Calculated properties

Calculations on rhombohedral AlInSb2 in R3m (uniaxial strain ε = -1% along [0001]) with PBEsol+SOC yield a computed Eg of 0.00 eV. With r2SCAN, we obtain for TbAs in I4/mmm (on the lattice of TbP) a magnetization M of 0.00 μB per atom. Calculations on orthorhombic GeSiCSn in Pmm2 (8 GPa) with PBE+D3 yield a near-Fermi-level density of states (DOS, window half-width ≈ 0.2 eV) of 0.242 states/eV per atom and a mean Fermi velocity ⟨vF⟩ of 9.034 10⁵ m/s. With rev-vdW-DF2, we obtain for monoclinic Ge4SSe2Te in Pm (uniaxial ε_[010] = +4.5%, ε⊥ = 0) a hole eff. mass (directional harmonic avg.) of 0.452 m_0, an elastic strain energy of 11.10 meV atom⁻¹ and a uniaxial stress σ (positive in tension) of 3.196 GPa. With MACE-MPA-0 (machine-learned potential), we obtain for orthorhombic W4Ta4SiCN4 in C222 an average volume per atom of 12.3 Å³ per atom. With rev-vdW-DF2, we obtain for orthorhombic boron nitride in Fmm2 (2 GPa) a lowest zone-center optical phonon frequency (negative if imaginary) of 734.6 cm^-1. Calculations on orthorhombic CoV2ErH6 in Amm2 with LDA (remark: not the ground state) yield an average volume per atom of 7.4 Å³ per atom. Calculations on rhombohedral CrTiN2 in R-3m with PBEsol yield a magnetization M of 0.51 μB per atom. Calculations on hexagonal ZrHfN2 in P-6m2 with PET-OMat-S (machine-learned potential) yield an E_form of -1.77 eV atom⁻¹. Calculations on orthorhombic AlGaNSb in Pmm2 with PBE yield a bulk modulus B0 of 62 GPa. Calculations on rhombohedral Mn3RuS8 in R-3 with PBEsol yield an average volume per atom of 13.7 Å³ per atom. Calculations on monoclinic Al5Ga3N3As5 in Cm (+1% isotropic strain within the (100) plane) with PBEsol yield a maximum distance from Ga to its first-shell neighbors of 2.645 Å and a strain perpendicular to the (100) plane of -0.783 %. With PET-MAD-S 1.6 (machine-learned potential), we obtain for rhombohedral Be4CdS5 in R3m a Voigt–Reuss–Hill shear modulus of 47.65 GPa, a modulus of elasticity (Hill average) of 120.0 GPa, a C11 of 145.0 GPa, a C12 of 49.25 GPa, a C13 of 39.73 GPa and a C33 of 206.7 GPa. Calculations on tetragonal TiCrCN in P4/mmm (uniaxial strain ε = -3% along [100]) with PBEsol (remark: not the ground state) yield a near-Fermi-level density of states (DOS, window half-width ≈ 0.2 eV) of 0.689 states/eV per atom, a mean Fermi velocity ⟨vF⟩ of 3.166 10⁵ m/s, a spin polarisation near the Fermi level of 48.72 % and a maximum spin magnetic moment on a single atom of 1.542 Bohr magnetons. With PBEsol, we obtain for Pt2Mo-type VNi2 in Immm an E_form of -0.26 eV atom⁻¹. With PBE, we obtain for trigonal CdPb2SeTe2 in P-3m1 a Voigt–Reuss–Hill shear modulus of 17.35 GPa, a modulus of elasticity (Hill average) of 45.99 GPa, a C11 of 67.12 GPa, a C12 of 32.70 GPa and a C13 of 33.24 GPa. Experiment gives SnO2 (cassiterite, P42/mnm) a density of 6.9 g/cm³ (average for mineral). Calculations on SnO2 in C2/c with r2SCAN yield a density ρ of 5.152 g/cm^3, an average nearest-neighbor distance of 1.966 Å, an a-axis lattice constant of 9.811 Å, a b of 5.531 Å, a lattice parameter c of 7.319 Å and a conventional-cell β of 102.0 deg. With PBE, we obtain for orthorhombic Mn2SeSO8 in Amm2 a magnetization M of 0.83 μB per atom. Calculations on hexagonal close-packed titanium with optB88-vdW yield a near-Fermi-level density of states (DOS, window half-width ≈ 0.2 eV) of 1.096 states/eV per atom and a mean Fermi velocity ⟨vF⟩ of 2.703 10⁵ m/s. Calculations on trigonal Zn2Pb2SeSTe2 in P3m1 with PBEsol yield a hole eff. mass (directional harmonic avg.) of 0.489 m_0. With LDA, we obtain for monoclinic AlScCu2O4 in C2/m an E_form of -2.44 eV atom⁻¹. With r2SCAN, we obtain for hexagonal Nb2TaZrN4 in P-6m2 (uniaxial strain ε = -1.5% along [0001]) an a-axis lattice constant of 3.017 Å, a lattice parameter c of 11.01 Å, a density ρ of 9.830 g/cm^3, an average nearest-neighbor distance of 2.201 Å, a distance from tantalum to the closest atom in its first coordination shell of 2.208 Å and a maximum distance from Ta to its first-shell neighbors of 2.208 Å. When unstrained AlN (adamantine, P63mc) is measured, the band gap is 6.2 eV (300 K). With r2SCAN, we obtain for wurtzite AlN in P63mc (+0.5% uniaxial strain along [0001]) a computed lowest direct bandgap of 4.911 eV. Calculations on delta-hafnium nitride (in the unit cell of HfC) with LDA yield an average nearest-neighbor distance of 2.289 Å and an average distance from the N site to its 6 nearest neighbors of 2.289 Å.